Computed values

r2SCAN + spin-orbit coupling run on MnCu4Zn (space group P4/mmm) finished: orbital moments (spins along c, Mn) = 0.013 μB, orbital moments (spins along a, Mn) = 0.009 μB
r2SCAN + spin-orbit coupling run on Mn2AuSe4 (space group C2/m) finished: orbital moments (spins along [4 0 −1], Mn) = 0.033 μB, orbital moments (spins along [4 0 −1], Au) = 0.016 μB, orbital moments (spins along b, Mn) = 0.021 μB
r2SCAN + spin-orbit coupling run on NiRhPtAl (space group I-4m2) finished: orbital moments (spins along c, Rh) = 0.012 μB, orbital moments (spins along c, Al) = -0.003 μB, orbital moments (spins along a, Ni) = 0.044 μB, orbital moments (spins along a, Rh) = 0.030 μB
r2SCAN + spin-orbit coupling run on Mn2TaSe6 (space group C2/m) finished: orbital moments (spins along [−0.70 0 1], Mn) = 0.029 μB, orbital moments (spins along [−0.70 0 1], Ta) = -0.019 μB, orbital moments (spins along b, Mn) = 0.027 μB
r2SCAN + spin-orbit coupling run on K2NiCrSe4 (space group Fddd) finished: orbital moments (spins along b, Cr) = 0.022 μB, orbital moments (spins along b, Se) = 0.010 μB, orbital moments (spins along c, Cr) = 0.025 μB, orbital moments (spins along c, Se) = 0.010 μB
r2SCAN + spin-orbit coupling run on Zr2Fe2In (space group Cmmm) finished: orbital moments (spins along c, Zr) = -0.013 μB, orbital moments (spins along c, Fe) = 0.053 μB, orbital moments (spins along a, Zr) = -0.015 μB, orbital moments (spins along a, Fe) = 0.049 μB
r2SCAN + spin-orbit coupling run on Co2PdPt8 (space group C2/m) finished: orbital moments (spins along [0.39 0 1], Co) = 0.063 μB, orbital moments (spins along [0.39 0 1], Pd) = -0.001 μB, orbital moments (spins along [−0.52 0 1], Co) = 0.047 μB, orbital moments (spins along [−0.52 0 1], Pd) = -0.004 μB
r2SCAN + spin-orbit coupling run on MnCr2TeO8 (space group Cmmm) finished: orbital moments (spins along b, Mn) = -0.014 μB, orbital moments (spins along c, Mn) = -0.005 μB
r2SCAN + spin-orbit coupling run on La2CoN (space group Immm) finished: orbital moments (spins along [0 1 0.01], La) = -0.003 μB, orbital moments (spins along [0 1 0.01], N) = 0.002 μB, orbital moments (spins along a, La) = -0.002 μB, orbital moments (spins along a, Co) = 0.071 μB, orbital moments (spins along a, N) = -0.002 μB
r2SCAN + spin-orbit coupling run on RbPbMnBr5 (space group C2/c) finished: orbital moments (spins along [1 0 0.23], Mn) = 0.015 μB, orbital moments (spins along b, Mn) = 0.013 μB
r2SCAN + spin-orbit coupling run on Fe2Ni8Rh (space group C2/m) finished: orbital moments (spins along [−0.87 0 1], Fe) = 0.056 μB, orbital moments (spins along [−0.87 0 1], Rh) = 0.038 μB, orbital moments (spins along b, Fe) = 0.055 μB
r2SCAN + spin-orbit coupling run on YFe4P2 (space group P42/mnm) finished: orbital moments (spins along c, Y) = -0.016 μB, orbital moments (spins along c, Fe) = 0.065 μB, orbital moments (spins along c, P) = 0.002 μB, orbital moments (spins along a, Y) = -0.015 μB, orbital moments (spins along a, Fe) = 0.065 μB, orbital moments (spins along a, P) = 0.002 μB